Computed values

formula; symmetry; method; result
LaMg16Al12; I-43m; r2SCAN; D(E_F) 0.38 per eV per atom
Ra3In4O9; R-3m; r2SCAN; "average atomic basin volume of radium from Bader analysis 26.7 Å^3; average atomic basin volume of indium from Bader analysis 12.0 Å^3; average atomic basin volume of oxygen from Bader analysis 13.9 Å^3"
Ni3Cu3Zn2; Pmmm; r2SCAN; "zinc electric field gradient (V_zz) 1.02 ×10²¹ V/m²; EFG asymmetry parameter η at the Zn site 0.55; Zn quadrupolar coupling magnitude 3.00 MHz; highest Zn NQR frequency 0.854 MHz"
CsTlCdBr4; P21/m; r2SCAN+rVV10 shifted to the HSE06 gap; "long-wavelength refractive index 1.91; high-frequency dielectric constant 3.66; index of refraction n for 589 nm light 1.97; long-wavelength refractive-index anisotropy 0.071; birefringence at a wavelength of 589 nm 0.078; Abbe number (ν_d) 22"